Computed values

Q: What does r²SCAN give for Hf2TaBe2Ge2 (space group Immm)?
A: The B0 is 161 GPa.

Task: estimate the r²SCAN result for rhombohedral Ba5Bi6O18 (space group R3).
Answer: magnetization M 0.00 μ_B/atom

Task: estimate the r2SCAN+rVV10 result for orthorhombic CsScO2 (space group Pbca).
Answer: B0 51 GPa

Task: estimate the r²SCAN result for luzonite-type InGa3P4 (space group P-43m).
Answer: atomic volume 21.6 Å³ per atom

Q: What does r²SCAN give for orthorhombic Mo3Tc2Si3 (space group Fmmm)?
A: The ΔHf is -0.40 eV atom⁻¹.

Task: estimate the HSE06 result for orthorhombic SrNb2O4 (space group Pbcm).
Answer: theoretical minimum direct energy gap 2.20 eV, D_calc 6.05 g/cm^3 and energy relative to competing phases -49 meV per atom

Q: What does PBEsol give for tetragonal TiFeCo4Ge2 (space group I41/amd)?
A: The phonon-limited resistivity along the most conductive direction at 300 K is 60.08 μΩ cm, the average phonon-limited current spin polarization is -1 %, the magnitude of the mean spin polarization P of the phonon-limited conductivity is 1 % and the maximum current spin polarization in any direction (electron–phonon scattering only) is 17 %.

Task: estimate the HSE06 result for GeSiC2 (space group P-4m2).
Answer: theoretical minimum direct energy gap 2.64 eV and theoretical Eg (with SOC) 2.27 eV

Q: What does r²SCAN give for MnCo2As (space group Fm-3m)?
A: The B0 is 197 GPa.

Q: What does Boltzmann equation in r2SCAN give for hexagonal PbLaBi3Si3O13 (space group P63) (temperature: 300)?
A: The orientation-averaged phonon thermal conductivity at 300 K from r²SCAN Boltzmann transport calculations is 1.00 W/(m·K), the minimum over directions of the lattice thermal conductivity κl at 300 K from r2SCAN Boltzmann transport is 0.88 W/(m·K), the highest-to-lowest directional ratio of lattice thermal conductivity κl at 300 K obtained by solving the BTE with r2SCAN force constants is 1.19, the mean relative phonon linewidth at 300 K (r2SCAN) is 6.3 % and the r2SCAN coherence fraction κC/(κP + κC) at 300 K is 57 %.

Task: estimate the Meep, on r2SCAN+D4 result for rhombohedral Ta5C4S2 (space group R-3m).
Answer: extinction ratio of the wire grid at 248 nm 41.3 dB and 248 nm transmittance as a wire-grid polarizer 42 %

Task: estimate the PBEsol result for cubic Sr4Pt6O19 (space group I23).
Answer: D_calc 7.77 g/cm^3 and DOS at EF 0.44 per eV per atom

Q: What does r²SCAN give for tetragonal Tl2HgInO4 (space group P4/mmm)?
A: The atomic volume is 15.3 Å³ per atom.

Q: What does an independent-particle absorption spectrum (r2SCAN, shifted to G0W0's gap) give for orthorhombic DyWN3 (space group Pna21) (remark: 4f levels left out)?
A: The theoretical absorption onset relative to the band gap is 0.20 eV, the Δn(589 nm) is 0.485 and the n at 589 nm is 3.99.

Q: What does r²SCAN give for tetragonal HgCd3GeTe6 (space group P-421m)?
A: The lattice thermal conductivity along the a axis at 300 K from the Boltzmann transport equation with r2SCAN is 1.22 W/(m·K), the κL along b at 300 K (r2SCAN, phonon BTE) is 1.22 W/(m·K), the phonon thermal conductivity along the c axis at 300 K from r2SCAN Boltzmann transport calculations is 1.06 W/(m·K), the Λ50 at 300 K (phonon BTE, r2SCAN) is 93.1 nm, the isotopically pure average lattice thermal conductivity at 300 K (r2SCAN, BTE) is 1.17 W/(m·K) and the 4ph scattering rate Γ_4ph normalised by the total rate for heat-carrying modes at 300 K (BTE with r2SCAN force constants) is 18.4 %.

Task: estimate the r²SCAN result for Ag6Ge4Si4BP13 (space group I-4).
Answer: G-modulus 45.3 GPa and Young modulus 115 GPa

Task: estimate the r²SCAN result for trigonal RhCuAl3 (space group P3m1) (spin-orbit: if heavy).
Answer: r2SCAN square-wire resistivity ρ (w = 8 nm, T = 300 K, any SOC correction included) 23.0 μΩ cm

Task: estimate the HSE06+D3 result for monoclinic Sn(BF4)2 (space group C2).
Answer: ΔHf -2.82 eV atom⁻¹

Task: estimate the r²SCAN result for orthorhombic TiRuSi4 (space group F222).
Answer: D_calc 5.53 g/cm^3, cohesive energy of the solid 5.38 eV atom⁻¹ and DOS at EF 0.029 per eV per atom

Q: What does r²SCAN give for orthorhombic TaPdPt2 (space group Pmmn)?
A: The ΔHf is -0.72 eV atom⁻¹.

Q: What does r2SCAN+rVV10 give for tetragonal Nb2Fe2SnTe (space group P-4m2) (temperature: 300)?
A: The lattice thermal conductivity along the most conductive direction at 300 K (BTE, r2SCAN) is 25.28 W/(m·K), the isotopically pure average lattice thermal conductivity at 300 K (r2SCAN, BTE) is 25.35 W/(m·K), the 4ph scattering rate Γ_4ph normalised by the total rate for heat-carrying modes at 300 K (BTE with r2SCAN force constants) is 3.4 %, the Λ50 at 300 K (phonon BTE, r2SCAN) is 48.1 nm, the lattice thermal conductivity along the a axis at 300 K from the Boltzmann transport equation with r2SCAN is 25.28 W/(m·K) and the κL along b at 300 K (r2SCAN, phonon BTE) is 25.28 W/(m·K).

Task: estimate the G0W0@r2SCAN result for rhombohedral BaBiO3.
Answer: theoretical lowest direct QP bandgap (G0W0, before subtracting the exciton binding energy) 1.83 eV

Task: estimate the optB86b-vdW result for Ba13O12 (space group Immm).
Answer: atomic volume 22.1 Å³ per atom

Task: estimate the PBEsol result for CoScTe (space group F-43m).
Answer: magnetization M 0.00 μ_B/atom

Q: What does r²SCAN give for rhombohedral SrPt2Al (space group R-3m)?
A: The logarithmic average phonon frequency ω_log in r2SCAN is 11.4 meV and the r2SCAN-calculated λ × mean-squared phonon energy is 82 meV².

Q: What does r2SCAN+rVV10 give for orthorhombic Ho3AsSeS (space group Imm2)?
A: The atomic volume is 22.3 Å³ per atom.

Task: estimate the r²SCAN result for hexagonal YZrB4(10-12) (space group P6/mmm).
Answer: vacuum work function 3.51 eV

Task: estimate the r2SCAN+rVV10 result for orthorhombic Ba9Cd4Sb8Te (space group Pmc21).
Answer: ΔHf -1.15 eV atom⁻¹

Q: What does r2SCAN+rVV10 give for rhombohedral ScTiN2 (space group R-3m)?
A: The G-modulus is 196 GPa and the Young modulus is 470 GPa.

Task: estimate the r2SCAN+U result for rhombohedral FeCrO3 (space group R32).
Answer: atomic volume 9.9 Å³ per atom

In experiments on NiTiO3 (hexagonal, R-3), the density is 5 g/cm³ (298 K).
Q: What does r2SCAN+U give for NiTiO3 (space group R3c)?
A: The D_calc is 5.08 g/cm^3 and the energy relative to competing phases is 10 meV per atom.

Task: estimate the r2SCAN+rVV10 result for chalcopyrite CdGeAs2(110).
Answer: surface energy γ 0.70 J m⁻²